Simulation summary

HfFeAl (Cmcm), (101) surface / r²SCAN / work function 4.12 eV
NaPrTe2 (Fd-3m) / r2SCAN+rVV10 (remark: 4f moments left out) / magnetic moment 0.00 μB per atom
CsCrN2 (Fd-3m) / r²SCAN / atomic volume 17.2 Å3/atom
TiV2O7 (Pa-3) / PBEsol / K0 73 GPa